Calculated properties

When Cs2SnPbCl3Br3 (space group Pm) is calculated with SCAN (remark: doubtful: it includes the strain energy of another functional's geometry), the mixing energy relative to Cs2Pb2Cl3Br3 and Cs2Sn2Cl3Br3 in the Amm2 structure is 3.228 meV per atom.